Computed values

Crystal & Space group & System & Method & Density of states within about 0.4 eV of the Fermi level [states/eV per atom] \\
\hline
rhombohedral Al₂C₃Ta₂Ti₃ & R3m, #160 & substitutional Zn on the Al site (next to 6 Al, 3 Ta and 3 Ti), sublattice concentration 1/8 & HSE06 & 0.258 \\
Nb3Cr & Fm-3m & - & HSE12s & 0.928 \\